Calculated properties

Compound  Functional  Remark  Result
the gas-phase insertion IrCl3 + SiF2 → Ir(SiClF2)Cl2  ωB97M-V//ωB97X-D3(BJ)  this method missed its lab check on transition metals' reaction enthalpies; strong spin-orbit coupling is left out  reaction enthalpy at 298 K -311.5 kJ/mol; Gibbs energy of reaction at 100 °C and 1 bar -249.1 kJ/mol; Gibbs energy of reaction at 200 °C and 1 bar -231.9 kJ/mol; Gibbs energy of reaction at 300 °C and 1 bar -214.7 kJ/mol; Gibbs energy of reaction at 400 °C and 1 bar -197.7 kJ/mol
the gas-phase protolysis MnCp2 + HI → MnCpI + CpH  PW6B95-D3(BJ)//ωB97X-D3(BJ)  the same calculation in ωB97M-V missed its lab check on transition metals' reaction enthalpies; a ground state's spin is unsure  reaction enthalpy at 298 K -62.1 kJ/mol